Simulation summary

| compound | symmetry | theory | remark | near-Fermi-level density of states (DOS, window half-width ≈ 0.4 eV) [states/eV per atom] |
|---|---|---|---|---|
| ordered HfS₁.₅Te₀.₅ | P3m1 | PBE+D3(BJ) | doubtful | 0.180 |